Calculated properties

With SevenNet-l3i5 (machine-learned potential), we obtain for tetragonal Au2Ni4In2BC (I4/mmm, No. 139) an enthalpy of formation of 0.1 eV per atom.

Calculations on tetragonal RbCaH2F (P4/mmm, No. 123) (-0.8% uniaxial strain along [100]) with DFT-HSE06 yield a computed minimum direct band gap of 4.238 eV.

Calculations on orthorhombic BaSrPdAg (Amm2, No. 38) with DFT-r2SCAN yield a density of states N(E) averaged over approximately EF ± 0.2 eV of 0.481 states/eV per atom, an average electron speed at the Fermi level of 5.092 10⁵ m/s, a direction-averaged ωp of 3.545 eV and a direction-averaged resistivity scaling figure of merit (ρ0λ) of 23.85 10⁻¹⁶ Ω m².

Calculations on tetragonal YZr2Rh2Pt (I4/mmm, No. 139) with DFT-r2SCAN (remark: doubtful: the cell and its end members may not have kept one structure) yield a ΔE_mix vs. P4/mmm YZr2Rh3 and P4/mmm YZr2Pt3 of -6.081 meV/atom.

Calculations on monoclinic Ir4In4AlB (C2/m, No. 12) with DFT-HSE06 yield an atomic volume of 17 Å³/atom.

Calculations on rhombohedral Ta3Mo2 (R-3m, No. 166) with DFT-HSE06 yield an atomic volume of 17 Å³/atom.

With DFT-PBEsol, we obtain for tetragonal MgCd2HgS4 (I-42m, No. 121) (-1% biaxial strain in the (001) plane) a minimum optical phonon frequency ω_min at the Γ point (imaginary modes negative) of 41.03 cm-1.

With BEEF-vdW, we obtain for Ta6O (C2/m) a density of states N(E) averaged over approximately EF ± 0.2 eV of 0.538 states/eV per atom.